First-principles data

crystal; symmetry; method; L* (CIELAB colour); color coordinate a*; yellowness (b*); chroma (C*_ab)
Sc5Sn3; P6_3/mcm, No. 193; DFT-r2SCAN; 76; 3; 2; 4
La2Pd2Al; P4/mbm; DFT-r2SCAN; 77; 5; 5; 7
Ni3IrTe8; C2/m, No. 12; r2SCAN+rVV10; 81; 0.00; 6; 6
Sr3Pt7Sn2; R-3m; DFT-r2SCAN; 81; 2; 7; 8
CeTl2Sn; P4/mmm, No. 123; DFT-r2SCAN; 85; 0.00; 5; 5
CaLaPt8Ga2; P6/mmm, No. 191; DFT-r2SCAN; 81; 3; 1; 3
ZrWAl; Imma, No. 74; DFT-r2SCAN; 80; 0.00; 5; 5
Y3Au4Al2; C2/m, No. 12; DFT-r2SCAN; 79; 1; 10; 10
Sc2FeNiC; P4/mmm, No. 123; DFT-r2SCAN; 74; -1; 0.00; 1
YAg7Al5; Imm2, No. 44; DFT-r2SCAN; 83; 0.00; 1; 1
ScPd2Sb; I4/mmm, No. 139; DFT-r2SCAN; 79; 0.00; 5; 5
MgRuZn; Imma, No. 74; DFT-r2SCAN; 80; -3; 6; 7
Ba2Pd4ZnIn3; P-4m2, No. 115; DFT-r2SCAN; 83; 1; 16; 16
Y3PdIn3Ge2; P-62m, No. 189; DFT-r2SCAN; 76; 2; -6; 6
InTiS2; P3m1, No. 156; r2SCAN+rVV10; 76; -1; 7; 7
Zr6CuSb2; P-62m, No. 189; DFT-r2SCAN; 77; -1; 5; 5
LaSnO; P4/nmm, No. 129; DFT-r2SCAN; 73; 2; -8; 8
Zr4SnS8; R-3m, No. 166; DFT-r2SCAN; 61; -4; -10; 10
BaAg5Se4; Immm; r2SCAN+rVV10; 54; -3; -4; 5
Y6Se3S2; C2/m, No. 12; DFT-r2SCAN; 79; 2; 19; 19
La3CuAg2; P4/mmm; DFT-r2SCAN; 76; -3; 1; 3
Sr4CrNb3O12; Im-3m; r2SCAN+U; 35; -3; -16; 16
Sr2Eu2Bi2O; I4/mmm, No. 139; r2SCAN+rVV10; 63; 1; -6; 6
WRe3Be8; P3m1, No. 156; DFT-r2SCAN; 80; -2; 5; 6